Calculated properties

* Sn3SeTe2 (I4/mmm): GGA-PBEsol density 6.468 g/cm³, mean distance to the nearest neighbour 3.029 Å, lattice constant a 4.376 Å, lattice constant c 18.51 Å, mean distance from the Sn site to its 6 nearest neighbours 3.093 Å
* PbO, 2D sheet: HSE03 theoretical smallest direct gap 3.540 eV